DFT results

bare Mo(110), reaction MoO2Cl2 → MoO2Cl* + Cl* at a full inhibitor layer of CF3COOH (bound by CF3COOH → C2OF3* + O* + ½ H2; 3.9 per nm²), 1.54 nm² cell, gas at 10 Pa by transition-state theory on r²SCAN+rVV10 (remark: not checked against measurements; the product can fall back, so it assumes a further step that takes 1 s; with estimated vibrations) => log10 of the net rate per site in s⁻¹, ignoring competing reactions (250 °C) -11.2, log10 of the net rate per site in s⁻¹, ignoring competing reactions (400 °C) -9.2, log10 of the net rate per site in s⁻¹, ignoring competing reactions (550 °C) -10.0
hydroxylated hexagonal La2O3(0001) (10.0 OH/nm²), surface O atom (bonded to H and 2 La, and to Hf of the adsorbate; level with the adsorbate-free surface's top heavy atom) beside the adsorbed product of the step O-H* + O-Hf(NEtMe)3* → (O)2Hf(NEtMe)2* + HNEtMe (earlier: Hf(NEtMe)4 binds at O-H and loses NEtMe as HNEtMe), coverage 0.83 per nm² by HSE06 ΔSCF on r²SCAN+rVV10 geometries (remark: its lab check passed, but had no case like this; one of several forms of this termination; the surface is metastable, as it has a lower form; the substrate's O line converged slowly; the product may have lower forms; a little less sure, as it converged slowly) => core-level O 1s binding-energy shift (relative to the substrate's own line) 2.88 eV
H-terminated Si(100)-(2×1) (one H per dimer atom), band of the Mo-Cl stretch of Cl bonded to Mo (mixed with the motion of the slab's own bonds; one mode per cell) at the reacting site after the step Si-H* + MoCl5 → Si-MoCl4* + HCl, 1.2 nm² cell by r²SCAN+rVV10 (remark: not checked against measurements; this method's intensities are noisy on Si and Ge, and weak ones by twofold or more; the product may have lower forms; less sure, as it couples to atoms that were held) => infrared intensity (per cell, field normal to the surface) 0.2 km/mol
gas-phase reaction [IrCl(PF3)2]2 → 2 IrCl(PF3)2 by a collision-limit estimate on CCSD(T)//PBE0-D3(BJ) (remark: not checked against measurements) => log10 of an upper bound on the high-pressure rate constant in s⁻¹ (200 °C) -3.6, log10 of an upper bound on the high-pressure rate constant in s⁻¹ (300 °C) 0.5, log10 of an upper bound on the high-pressure rate constant in s⁻¹ (400 °C) 3.3
CoCp(CO)2 adsorbed on β-Si3N4(0001) with 6.0 OH and 6.0 NH per nm², coverage 0.67 per nm², intact by r²SCAN+rVV10 (remark: not checked against measurements; the surface is metastable, as it has a lower form) => adsorption energy (negative if bound) -0.66 eV
bare monoclinic-phase HfO2 (001) substrate, surface Hf atom (bonded to 5 O, and to O of the adsorbate; 0.9 Å below the adsorbate-free surface's top heavy atom) beside reacted acetic acid (split into C2H3O (on Hf and O) and OH (on Hf)), coverage 0.95 per nm² by PBEsol ΔSCF on r²SCAN+rVV10 geometries (remark: its lab check passed, but had no case like this; the surface is metastable, as it has a lower form; other products may be lower; less sure for a transition metal in a compound) => core-level Hf 4f7/2 binding-energy shift (relative to the substrate's own line) -0.08 eV
hydroxylated monoclinic ZrO2(-111), with 4.5 bridging OH per nm², band of the bend of OH bonded to two Zr (the 3rd highest in wavenumber of 4 such; one mode per cell) at the reacting site after the step O-H* + MoO2Cl2 → O-MoO2Cl* + HCl, 1.3 nm² cell by r²SCAN+rVV10 (remark: not checked against measurements; the product may have lower forms) => infrared intensity (per cell, field normal to the surface) 6.3 km/mol
protolysis reaction Zn(C2H5)2(g) + CH3CH(CH3)OH(g) → Zn(CH3CH(CH3)O)(C2H5)(g) + C2H6(g) by transition-state theory with Eckart tunneling on r²SCAN-D4//ωB97X-D3(BJ) (remark: the same calculation in ωB97M-V missed its lab check on rates) => log10 of the rate constant in cm³ molecule⁻¹ s⁻¹ (100 °C, high-pressure limit) -21.2, log10 of the rate constant in cm³ molecule⁻¹ s⁻¹ (200 °C, high-pressure limit) -20.1, log10 of the rate constant in cm³ molecule⁻¹ s⁻¹ (300 °C, high-pressure limit) -19.4, log10 of the rate constant in cm³ molecule⁻¹ s⁻¹ (400 °C, high-pressure limit) -18.9
elementary step HCOO* + * → CO2* + H* on Ru(10-15) by harmonic transition-state theory on rev-vdW-DF2 (remark: this method missed its lab check on barriers) => log10 of the forward rate constant in s⁻¹ (200 °C) 2.6, log10 of the forward rate constant in s⁻¹ (300 °C) 4.4, log10 of the forward rate constant in s⁻¹ (400 °C) 5.6, log10 of the backward rate constant in s⁻¹ (300 °C, per site at unit coverages) 4.3
GaEt3 adsorbed on Si0.5Ge0.5(100)-(2×1), with one Cl on each dimer atom, coverage 0.82 per nm², reacted: split into GaC4H10Cl (with Cl from the surface, on Cl) and C2H5 (on Ge), 1 Ga-C bond opened by RPBE-D3//r²SCAN+rVV10 (remark: not checked against measurements; one random arrangement of the alloy; other products may be lower) => reactive adsorption energy from the gas (negative if exothermic) -1.22 eV
gas-phase reaction AsI → As + I by ωB97M-V//PBE0-D3(BJ) => bond dissociation enthalpy at 298 K 189.8 kJ/mol, Gibbs energy of reaction at 298 K and 1 bar 163 kJ/mol, Gibbs energy of reaction at 500 K and 1 bar 145 kJ/mol, Gibbs energy of reaction at 700 K and 1 bar 127 kJ/mol
dissociative electron attachment to gas-phase LaI2(OH) producing LaI2⁻ and OH by CCSD(T)//ωB97X-D3(BJ) (remark: not checked against measurements) => thermochemical threshold energy at 0 K 3.93 eV